Simulation summary

the reaction IrH(PF3)3* → Ir(PF3)3* + H* on Ir(111) / harmonic transition-state theory on optB88-vdW//rev-vdW-DF2 (remark: the same calculation in rev-vdW-DF2 missed its lab check on barriers) / 200 °C forward rate constant, log10(k/s⁻¹): 12.6 / 300 °C forward rate constant, log10(k/s⁻¹): 12.7 / 400 °C forward rate constant, log10(k/s⁻¹): 12.8 / log10 of the backward rate constant in site⁻¹ s⁻¹ at 300 °C and unit coverages: 10.0
reaction Al(EtCp)(CH3)2* → Al(EtCp)(CH3)* + CH3* on Al-terminated RuAl(100) / harmonic transition-state theory on rev-vdW-DF2 (remark: this method missed its lab check on barriers) / 200 °C forward rate constant, log10(k/s⁻¹): 3.0 / 300 °C forward rate constant, log10(k/s⁻¹): 4.9 / 400 °C forward rate constant, log10(k/s⁻¹): 6.2 / log10 of the backward rate constant in site⁻¹ s⁻¹ at 300 °C and unit coverages: 6.0 / log10 of the reaction probability per gas-surface collision at 300 °C: -0.1
cleavage of H from the cyclic adsorbate cyclo[C(C(C)(CH3))CHCHC(C)CHCH]*, leaving cyclo[C(C(C)(CH3))CHCC(C)CHCH]* and H*, on Ru(10-11) / harmonic transition-state theory on rev-vdW-DF2 (remark: this method missed its lab check on barriers) / 200 °C forward rate constant, log10(k/s⁻¹): 6.6 / 300 °C forward rate constant, log10(k/s⁻¹): 7.7 / 400 °C forward rate constant, log10(k/s⁻¹): 8.6 / log10 of the backward rate constant in site⁻¹ s⁻¹ at 300 °C and unit coverages: 7.6
the reaction N2H4* + Br* → NH2NH* + HBr* on W(110) / harmonic transition-state theory on r2SCAN+rVV10//rev-vdW-DF2 (remark: the same calculation in rev-vdW-DF2 missed its lab check on barriers; a lower path, on which other bonds change too, may exist) / common logarithm of the rate constant of the forward reaction in s⁻¹ per site, at 200 °C and unit coverages: -10.2 / common logarithm of the rate constant of the forward reaction in s⁻¹ per site, at 300 °C and unit coverages: -6.0 / common logarithm of the rate constant of the forward reaction in s⁻¹ per site, at 400 °C and unit coverages: -3.0 / log10 of the backward rate constant in site⁻¹ s⁻¹ at 300 °C and unit coverages: 3.6
the reaction MoO2Cl2* → MoOCl2* + O* on Mo(110) precovered with 7.1 NH per nm², 1.12 nm² cell / harmonic transition-state theory on rev-vdW-DF2 (remark: this method missed its lab check on clean surfaces' barriers; the layer rearranges into a higher form than its reference, and a lower one may exist; an adsorbed state may be short-lived; it may split as it lands; the layer has a lower arrangement that the search missed; the search may have missed a lower arrangement of the layer; may be too fast, as any rise to the separated fragments isn't counted) / 200 °C forward rate constant, log10(k/s⁻¹): 7.6 / 300 °C forward rate constant, log10(k/s⁻¹): 8.5 / 400 °C forward rate constant, log10(k/s⁻¹): 9.1
the reaction cyclo[CH(SiH3)CHCHCHCH]* → cyclo[CH(SiH2)CHCHCHCH]* + H* on Si-terminated tetragonal MoSi2(112) / harmonic transition-state theory on optB88-vdW//rev-vdW-DF2 (remark: the same calculation in rev-vdW-DF2 missed its lab check on barriers) / 200 °C forward rate constant, log10(k/s⁻¹): -0.4 / 300 °C forward rate constant, log10(k/s⁻¹): 1.7 / 400 °C forward rate constant, log10(k/s⁻¹): 3.2 / log10 of the reaction probability per gas-surface collision at 300 °C: -1.9
CH3C(CH2)NH2(ads) → CH3C(CH)NH2(ads) + H(ads) on the Co(0001) surface / harmonic transition-state theory on RPBE//rev-vdW-DF2 / 200 °C forward rate constant, log10(k/s⁻¹): 9.1 / 300 °C forward rate constant, log10(k/s⁻¹): 9.8 / 400 °C forward rate constant, log10(k/s⁻¹): 10.4 / log10 of the backward rate constant in site⁻¹ s⁻¹ at 300 °C and unit coverages: 7.8 / log10 of the reaction probability per gas-surface collision at 300 °C: -7.8
SiBrCl* → SiBr* + Cl* on Si-terminated HfSi(210) (b < c < a) / harmonic transition-state theory on RPBE//rev-vdW-DF2 / 200 °C forward rate constant, log10(k/s⁻¹): 11.7 / 300 °C forward rate constant, log10(k/s⁻¹): 11.9 / 400 °C forward rate constant, log10(k/s⁻¹): 12.0 / log10 of the backward rate constant in site⁻¹ s⁻¹ at 300 °C and unit coverages: 8.1
N(CH3)3* dissociation to CH3N(CH2)CH3* + H* on the NiAl(110) surface exposing both Al and Ni / harmonic transition-state theory on r2SCAN+rVV10//rev-vdW-DF2 (remark: the same calculation in rev-vdW-DF2 missed its lab check on barriers) / 200 °C forward rate constant, log10(k/s⁻¹): 0.9 / 300 °C forward rate constant, log10(k/s⁻¹): 2.9 / 400 °C forward rate constant, log10(k/s⁻¹): 4.4 / log10 of the backward rate constant in site⁻¹ s⁻¹ at 300 °C and unit coverages: 4.8 / log10 of the reaction probability per gas-surface collision at 300 °C: -4.9
the reaction Co(tmeda)Cl* → CoCl* + tmeda* on Co/Si-terminated CoSi(100) precovered with 15.4 Si per nm², 1.56 nm² cell, tmeda: tetramethylethylenediamine / harmonic transition-state theory on r2SCAN+rVV10//rev-vdW-DF2 (remark: the same calculation in rev-vdW-DF2 missed its lab check on clean surfaces' barriers; the surface itself rearranges; an adsorbed state may be short-lived; the saddle has no imaginary mode on a rigid slab; the layer is metastable; a lower path, on which other bonds change too, may exist; DFT didn't follow the whole path; the saddle is mainly another motion than the bond's breaking; the slab's lower magnetic state isn't used) / 200 °C forward rate constant, log10(k/s⁻¹): 1.0 / 300 °C forward rate constant, log10(k/s⁻¹): 3.3 / 400 °C forward rate constant, log10(k/s⁻¹): 5.0
CH3NCH* dissociation into CH3NC* and H* on the Si-terminated C49-TiSi2(021) surface (a < c < b) / harmonic transition-state theory on rev-vdW-DF2 (remark: this method missed its lab check on barriers) / 200 °C forward rate constant, log10(k/s⁻¹): 6.9 / 300 °C forward rate constant, log10(k/s⁻¹): 7.9 / 400 °C forward rate constant, log10(k/s⁻¹): 8.6 / log10 of the backward rate constant in site⁻¹ s⁻¹ at 300 °C and unit coverages: 9.4
CH3I(ads) → CH3(ads) + I(ads) on the Ni(111) surface / harmonic transition-state theory on rev-vdW-DF2 (remark: this method missed its lab check on barriers) / 200 °C forward rate constant, log10(k/s⁻¹): 8.1 / 300 °C forward rate constant, log10(k/s⁻¹): 9.0 / 400 °C forward rate constant, log10(k/s⁻¹): 9.6 / log10 of the backward rate constant in site⁻¹ s⁻¹ at 300 °C and unit coverages: -3.3 / log10 of the reaction probability per gas-surface collision at 300 °C: 0.0
Ti(NH3)I* dissociation to Ti(NH3)* + I* on the TiN(100) surface exposing both N and Ti / harmonic transition-state theory on optB88-vdW//rev-vdW-DF2 (remark: the same calculation in rev-vdW-DF2 missed its lab check on barriers) / 200 °C forward rate constant, log10(k/s⁻¹): 2.4 / 300 °C forward rate constant, log10(k/s⁻¹): 4.4 / 400 °C forward rate constant, log10(k/s⁻¹): 5.8
elementary step AlCl3I* + * → AlCl3* + I* on Al3Ta(110) with Al termination / harmonic transition-state theory on rev-vdW-DF2 (remark: this method missed its lab check on barriers) / 200 °C forward rate constant, log10(k/s⁻¹): 6.8 / 300 °C forward rate constant, log10(k/s⁻¹): 7.8 / 400 °C forward rate constant, log10(k/s⁻¹): 8.4 / log10 of the backward rate constant in site⁻¹ s⁻¹ at 300 °C and unit coverages: -0.8
RhF6(ads) → RhF5(ads) + F(ads) on the Rh(111) surface / harmonic transition-state theory on r2SCAN+rVV10//rev-vdW-DF2 (remark: the same calculation in rev-vdW-DF2 missed its lab check on barriers; the energy of spin polarization is rev-vdW-DF2's; the slab's lower magnetic state isn't used) / 200 °C forward rate constant, log10(k/s⁻¹): 12.2 / 300 °C forward rate constant, log10(k/s⁻¹): 12.4 / 400 °C forward rate constant, log10(k/s⁻¹): 12.4
C2H6* dissociation to C2H5* + H* on the IrAl(110) surface exposing both Al and Ir / harmonic transition-state theory on r2SCAN+rVV10//rev-vdW-DF2 (remark: the same calculation in rev-vdW-DF2 missed its lab check on barriers) / 200 °C forward rate constant, log10(k/s⁻¹): 7.0 / 300 °C forward rate constant, log10(k/s⁻¹): 7.7 / 400 °C forward rate constant, log10(k/s⁻¹): 8.2 / log10 of the backward rate constant in site⁻¹ s⁻¹ at 300 °C and unit coverages: 6.6 / log10 of the reaction probability per gas-surface collision at 300 °C: -4.0